{"compound": "BaCdOS (11-20) surface", "space_group": "P63mc, No. 186", "system": "10.4 Å film", "method": "HSE06", "surface energy per unit area [J/m²]": 0.5}
{"compound": "CoNiZn2 (110) surface", "space_group": "Fm-3m, No. 225", "system": "8.0 Å film", "method": "PBEsol", "surface energy per unit area [J/m²]": 1.9}
{"compound": "RbAuBr4", "space_group": "P21/c", "system": "(001) surface, 8.7 Å film", "method": "r2SCAN", "surface energy per unit area [J/m²]": 0.1}
{"compound": "CN2Zr6 (10-10) surface", "space_group": "P-31m, No. 162", "system": "14.7 Å film", "method": "PBEsol", "surface energy per unit area [J/m²]": 2.1}
{"compound": "C2TiZr2 (010) surface", "space_group": "C2/m, No. 12", "system": "4.7 Å film", "method": "r2SCAN+SOC", "remark": "doubtful: it includes the strain energy of another functional's geometry", "surface energy per unit area [J/m²]": 1.8}
{"compound": "SeSnTe (010) surface", "space_group": "Pnma, No. 62", "system": "4.0 Å film", "method": "PBEsol", "surface energy per unit area [J/m²]": 0.3}
{"compound": "B2BaCo2 (101) surface", "space_group": "I4/mmm, No. 139", "system": "13.7 Å film", "method": "mBEEF", "remark": "doubtful: it includes the strain energy of another functional's geometry", "surface energy per unit area [J/m²]": 1.6}
{"compound": "CdO6SnW (100) surface", "space_group": "P42nm, No. 102", "system": "4.8 Å film", "method": "r2SCAN", "surface energy per unit area [J/m²]": 0.9}